r2SCAN+rVV10 with HSE06 band edges gives Ca3Ti2O7 (100) on a BaO2 (001) substrate a valence band lineup (Ca3Ti2O7 measured from BaO2) of -0.222 eV and a conduction band lineup (Ca3Ti2O7 measured from BaO2) of -0.0464 eV.
r2SCAN+rVV10 with HSE06 band edges gives ZnSe (110) on an YScO3 (100) substrate, lattice match 2 a valence band lineup (ZnSe measured from YScO3) of 2.06 eV and a conduction band lineup (ZnSe measured from YScO3) of -1.90 eV.
r2SCAN+rVV10 with HSE06 band edges gives TiCoSb (110) on a Pb2O3 (10-1) substrate a valence band lineup (TiCoSb measured from Pb2O3) of 1.07 eV and a conduction band lineup (TiCoSb measured from Pb2O3) of 0.486 eV.
r2SCAN+rVV10 with HSE06 band edges predicts that I-42d CuInS2(101) on P63/mmc InGaO3(11-20) has a valence band lineup (CuInS2 measured from InGaO3) of 2.34 eV and a conduction band lineup (CuInS2 measured from InGaO3) of 0.228 eV.
r2SCAN+rVV10 with HSE06 band edges predicts that SiO2 (100) (P4_12_12) on a Ca2SnO4 (101) substrate has a valence band lineup (SiO2 measured from Ca2SnO4) of -1.78 eV and a conduction band lineup (SiO2 measured from Ca2SnO4) of 1.30 eV.
r2SCAN+rVV10 with HSE06 band edges gives NaBr (100) on an AlSb (110) substrate a valence band lineup (NaBr measured from AlSb) of -3.14 eV and a conduction band lineup (NaBr measured from AlSb) of 0.642 eV.
r2SCAN+rVV10 with HSE06 band edges predicts that 4H SiC (10-10) on a TiO2 (110) (P4_2/mnm) substrate has a valence band lineup (SiC measured from TiO2) of 2.16 eV and a conduction band lineup (SiC measured from TiO2) of 1.92 eV.
r2SCAN+rVV10 with HSE06 band edges predicts that Ba3P2O8 (0001) on a Ba3As2O8 (0001) substrate has a valence band lineup (Ba3P2O8 measured from Ba3As2O8) of 0.224 eV and a conduction band lineup (Ba3P2O8 measured from Ba3As2O8) of 1.01 eV.